Simulation summary

Task: estimate the PBEsol result for CrZn3Ir5 in Imm2, #44.
Answer: calculated band gap 0.00 eV

Task: estimate the LDA result for a substitutional Sb impurity at the Sn site (Sb_Sn) (10-fold site) in Pd2AgSn4 in R-3m, #166 (1/16 substitution) (remark: doubtful: it includes the strain energy of another functional's geometry).
Answer: substitution energy 0.28 eV

Q: What does MS0 give for the MoCr4(100) surface in I4/m, #87 (16.1 Å thick)?
A: The calculated band gap is 0.00 eV.

Q: What does r2SCAN give for Au3Cu5 in Cmmm, #65?
A: The lattice constant a is 7.474 Å, the lattice constant b is 7.722 Å and the lattice constant c is 3.833 Å.